First-principles data

gaseous Mo(Me-amd)2, name: bis(N,N'-dimethylacetamidinato)molybdenum; binary-encounter-Bethe (BEB) theory on Hartree-Fock orbitals with an ωB97M-V threshold (remark: not checked against measurements; Hartree-Fock's electronic state may differ from DFT's); peak total electron-impact ionization cross section 34.3 Å²; electron energy at the peak of the ionization cross section 76 eV